First-principles data

| Crystal | System | Functional | Remark | Result |
|---|---|---|---|---|
| HfO$_{2}$ (amorphous, 6.7 surface F per nm²) | reaction [C4H9S]* + Ru(tmm)(CO)3 → [C4H9S]Ru(tmm)(CO)2* + CO (Ru(tmm)(CO)3 = tricarbonyl(trimethylenemethane)ruthenium) at a full inhibitor layer of butanethiol (bound by BuSH + F* → C4H9S* + HF; 4.2 per nm²), at a gas pressure of 10 Pa, in a 1.19 nm² simulation cell | transition-state theory on r²SCAN+rVV10 | not checked against measurements; an unconfirmed saddle; one patch of a glass that a learned potential made; the slab has a lower form; with estimated vibrations | base-10 logarithm of the per-site net rate in s⁻¹ at 150 °C, assuming no competing reactions -21.2; base-10 logarithm of the per-site net rate in s⁻¹ at 250 °C, assuming no competing reactions -17.3; base-10 logarithm of the per-site net rate in s⁻¹ at 350 °C, assuming no competing reactions -14.7 |
| clean Cu(111) surface | reaction C2H5S* → C2H5* + S* at a full inhibitor layer of ethanethiol (bound by EtSH → C2H5S* + ½ H2; 6.1 per nm²), lateral cell area: 1.48 nm² | transition-state theory on rev-vdW-DF2//r²SCAN+rVV10 | r2SCAN+rVV10 missed its lab check on layers' densities and losses; a higher saddle may lie on the way; a lower path may exist; a surface atom is also pulled from its site; the product can fall back, so it assumes a further step that takes 1 s; the products may lie far above their lowest places; with estimated vibrations | base-10 logarithm of the per-site net rate in s⁻¹ at 150 °C, assuming no competing reactions -6.1; base-10 logarithm of the per-site net rate in s⁻¹ at 250 °C, assuming no competing reactions -5.0; base-10 logarithm of the per-site net rate in s⁻¹ at 350 °C, assuming no competing reactions -4.2; base-10 logarithm of the per-site net rate in s⁻¹ at 450 °C, assuming no competing reactions -3.6 |
| bare TiN(100) surface | reaction Y(MeCp)3 → Y(MeCp)2* + MeCp* (Y(MeCp)3 = tris(methylcyclopentadienyl)yttrium) at a full inhibitor layer of aniline (bound by aniline → C6H6N* + ½ H2; 4.5 per nm²), less one molecule per cell,, at a gas pressure of 10 Pa, in a 1.78 nm² simulation cell | transition-state theory on rev-vdW-DF2//r²SCAN+rVV10 | not checked against measurements; a surface atom is drawn up, over an unknown barrier; from a constrained structure, not a true saddle; the final products' energy is unknown; with estimated vibrations | base-10 logarithm of the per-site net rate in s⁻¹ at 150 °C, assuming no competing reactions -81.5; base-10 logarithm of the per-site net rate in s⁻¹ at 250 °C, assuming no competing reactions -66.4; base-10 logarithm of the per-site net rate in s⁻¹ at 350 °C, assuming no competing reactions -56.1 |
| W(110) + (2×1)-O(3-fold hollow) at θ = 1/2 | reaction [C2H6N]* + HfCl4 → Cl* + [C2H6N]HfCl3* at a full inhibitor layer of (dimethylamino)trimethylsilane (bound by SiMe3(NMe2) → SiC3H9* + C2H6N*; 1.2 per nm²), at a gas pressure of 10 Pa, in a 1.70 nm² simulation cell | transition-state theory on rev-vdW-DF2//r²SCAN+rVV10 | not checked against measurements; a higher saddle may lie on the way; an unconfirmed saddle; other bonds change too; the product can fall back, so it assumes a further step that takes 1 s; with estimated vibrations | base-10 logarithm of the per-site net rate in s⁻¹ at 150 °C, assuming no competing reactions -0.9; base-10 logarithm of the per-site net rate in s⁻¹ at 250 °C, assuming no competing reactions 0.6; base-10 logarithm of the per-site net rate in s⁻¹ at 350 °C, assuming no competing reactions -1.3 |
| methylated amorphous SiO2 (a model of SiOCH), with 2.8 Si-CH3 and 1.4 OH per nm² | reaction O-[C3H9Si]* + Al(iBu)3 → O-Al(iBu)2* + [C3H9Si]iBu (Al(iBu)3 = triisobutylaluminium) at a full inhibitor layer of (dimethylamino)trimethylsilane (bound by SiMe3(NMe2) + H* → SiC3H9* + C2H7N; 0.7 per nm²), 1.45 nm² cell, gas at 10 Pa | transition-state theory on rev-vdW-DF2//r²SCAN+rVV10 | not checked against measurements; one patch of a glass that a learned potential made; the slab may have a lower form; with estimated vibrations | base-10 logarithm of the per-site net rate in s⁻¹ at 150 °C, assuming no competing reactions -18.1; base-10 logarithm of the per-site net rate in s⁻¹ at 250 °C, assuming no competing reactions -15.4; base-10 logarithm of the per-site net rate in s⁻¹ at 350 °C, assuming no competing reactions -13.5 |
| clean Ru(0001) surface | reaction [C4H11O3Si]H* + HfCp(NMe2)3 → [C4H11O3Si]Hf(C5H5)(NMe2)2* + HNMe2 (HfCp(NMe2)3 = (cyclopentadienyl)tris(dimethylamido)hafnium) at a full inhibitor layer of butyltrihydroxysilane (bound by Si(nBu)(OH)3 → SiC4H11O3* + ½ H2; 5.1 per nm²), at a gas pressure of 10 Pa, in a 1.57 nm² simulation cell | transition-state theory on r²SCAN+rVV10 | not checked against measurements; from a constrained structure, not a true saddle; the final products' energy is unknown; with estimated vibrations | base-10 logarithm of the per-site net rate in s⁻¹ at 150 °C, assuming no competing reactions -43.4; base-10 logarithm of the per-site net rate in s⁻¹ at 250 °C, assuming no competing reactions -36.4; base-10 logarithm of the per-site net rate in s⁻¹ at 350 °C, assuming no competing reactions -31.7 |